HSE06 hybrid DFT predicts that calcium mercury germanide (CaHgGe) [P6_3mc, No. 186] has a theoretical band gap with spin-orbit coupling of 0.00 eV.